Computed values

compound; symmetry; functional; result
Pt5TiSi(111) slab; No. 123; LDA; γ_surf 2.31 J/m^2
Pt2Pd2Co(01-15) slab; No. 166; r²SCAN; γ_surf 1.66 J/m^2
CaHf3O7; R-3m; r²SCAN; magnetic moment per atom 0.00 μ_B/atom
V2NaO5; No. 2; r²SCAN; magnetic moment per atom 0.00 μ_B/atom